{"formula": "YbHgSn", "sg": "P6₃mc, hexagonal", "case": "under biaxial strain of +2% in the (0001) plane, other dimensions fixed", "xc": "r2SCAN+SOC", "remark": "doubtful", "density of states within about 0.2 eV of the Fermi level [states/eV per atom]": 3.338}